With LDA, we obtain for In4Al5Ga3P6As6 (space group P1, #1) (remark: doubtful: it includes the strain energy of another functional's geometry) an enthalpy of mixing ΔH_mix from the P1 end members In2Ga4P3As3 and In2Al4P3As3 of 2.202 meV atom⁻¹.